Simulation summary

Calculations on Ag3CuAl2 [#38] (in the Ag3CuIn2 lattice) with DFT (PBEsol) yield a density of states within about 0.2 eV of the Fermi energy of 0.285 states/eV per atom. With r²SCAN+rVV10, we obtain for AlB2 (aluminum diboride) [#191] ([11-20] axis strained uniaxially by +2%) a density of states within about 0.2 eV of the Fermi energy of 0.116 states/eV per atom, a strain energy E_s of 6.194 meV atom⁻¹ and a uniaxial stress σ (positive in tension) of 11.38 GPa. Calculations on RhNiCuAl2 [#156] (P = 3 GPa) with TM yield a density of states within about 0.2 eV of the Fermi energy of 0.478 states/eV per atom. Calculations on La2Co [R-3m] with vdW-DF-C09 yield a density of states within about 0.2 eV of the Fermi energy of 0.996 states/eV per atom and an average v_F of 3.877 10⁵ m/s. Calculations on VNb2CN2 [#164] with LDA (VWN) yield a density of states within about 0.2 eV of the Fermi energy of 0.609 states/eV per atom. Calculations on Ni3Si (trinickel silicide) [#225] (in the Fe3Si lattice) with SCAN+rVV10 yield a density of states within about 0.2 eV of the Fermi energy of 0.677 states/eV per atom, an average v_F of 4.517 10⁵ m/s and a largest on-site spin moment of 0.000 μ_B. With DFT (PBEsol), we obtain for TiTa2Mo5 [#139] ([110] axis strained uniaxially by -1.6%) a density of states within about 0.2 eV of the Fermi energy of 0.738 states/eV per atom, a strain energy E_s of 2.498 meV atom⁻¹ and a uniaxial stress σ (positive in tension) of -3.273 GPa. With DFT (LDA), we obtain for BaZnGa2 [#63] a density of states within about 0.2 eV of the Fermi energy of 0.361 states/eV per atom. Calculations on MnAu2Sn [#225] with PBEsol+SOC yield a density of states within about 0.2 eV of the Fermi energy of 0.335 states/eV per atom, a largest on-site spin moment of 3.895 μ_B and a largest absolute orbital contribution to an atom's magnetic moment of 0.014 μ_B. Calculations on MnPt4Zn [#123] with rev-vdW-DF2 (remark: not the ground state) yield a density of states within about 0.2 eV of the Fermi energy of 0.771 states/eV per atom, a spin polarisation of the electronic states near the Fermi level of 35.60 % and a largest on-site spin moment of 3.452 μ_B. Calculations on Ti2Ni2In [#127] with PBEsol+SOC yield a density of states within about 0.2 eV of the Fermi energy of 0.659 states/eV per atom. With TASK, we obtain for TaAl8 [#139] (in the CrAl8 lattice) a density of states within about 0.2 eV of the Fermi energy of 0.478 states/eV per atom. Calculations on CoNiAl [P3m1] with DFT (r2SCAN) yield a density of states within about 0.2 eV of the Fermi energy of 0.810 states/eV per atom, a spin polarisation of the electronic states near the Fermi level of -54.53 % and a largest on-site spin moment of 2.046 μ_B. With hybrid DFT (HSE06), we obtain for Mg3La4Sn [R-3m] (on the lattice of Mg3Y4Sn) a density of states within about 0.2 eV of the Fermi energy of 0.603 states/eV per atom. Calculations on Hf2FeIr3 [#65] (uniaxial strain ∥ [001]: +1.5%, transverse dimensions constant) with DFT (r2SCAN) yield a density of states within about 0.2 eV of the Fermi energy of 0.531 states/eV per atom, a spin polarisation of the electronic states near the Fermi level of -29.79 % and a largest on-site spin moment of 2.676 μ_B. Calculations on orthorhombic Ag3Sn (-1% biaxial strain parallel to (100)) with HISS yield a density of states within about 0.2 eV of the Fermi energy of 0.199 states/eV per atom. Calculations on Re3Ir [#221] (+2% biaxial strain parallel to (001)) with SCAN yield a density of states within about 0.2 eV of the Fermi energy of 0.671 states/eV per atom, an average v_F of 5.991 10⁵ m/s and an average of the two in-plane principal stresses (tension taken as positive) of 11.33 GPa. Calculations on InB3P3As [#8] (-0.5% biaxial strain parallel to (001)) with DFT (PBEsol) yield a density of states within about 0.2 eV of the Fermi energy of 0.074 states/eV per atom, a strain energy E_s of 0.541 meV atom⁻¹ and an average of the two in-plane principal stresses (tension taken as positive) of -1.032 GPa. With DFT (LDA), we obtain for Pt2Ni3B2 [C2/m] (at 1.5 GPa) a density of states within about 0.2 eV of the Fermi energy of 0.481 states/eV per atom. With DFT (PBEsol), we obtain for Nb3Al2Mo4 [P-3m1] (-4.5% uniaxial strain along [1-100]) a density of states within about 0.2 eV of the Fermi energy of 0.644 states/eV per atom, a strain energy E_s of 20.43 meV atom⁻¹ and a uniaxial stress σ (positive in tension) of -9.252 GPa. With WC, we obtain for NaCl-type cadmium selenide a density of states within about 0.2 eV of the Fermi energy of 0.333 states/eV per atom and an average v_F of 4.080 10⁵ m/s. Calculations on Mg6Ni2Ag [#164] with DFT (PBEsol) yield a density of states within about 0.2 eV of the Fermi energy of 0.459 states/eV per atom. Calculations on Pd4Ge [P4/nbm] (on the lattice of Au4Ge) with DFT (PBEsol) (remark: doubtful) yield a density of states within about 0.2 eV of the Fermi energy of 0.552 states/eV per atom. With rev-vdW-DF2, we obtain for B19 TiPd [#51] a density of states within about 0.2 eV of the Fermi energy of 1.160 states/eV per atom and an average v_F of 2.977 10⁵ m/s.